DFT results

formula, method, Rh-H distance in the transition state (breaking bond) [Å], magnitude of the transition state's imaginary frequency (rigid slab) [cm-1], net Bader charge on the adsorbate in the transition state [e], zero-point correction to the forward barrier [eV]
"RhH* → Rh* + H* on the Si-terminated (011) facet of RhSi (MnP structure type, axes b < a < c)", rev-vdW-DF2, 3.46, 445, -1.11, -0.03
the reaction RhH(PF3)* → Rh(PF3)* + H* on Al/Rh-terminated RhAl(110), rev-vdW-DF2, 2.58, 241, -1.13, -0.07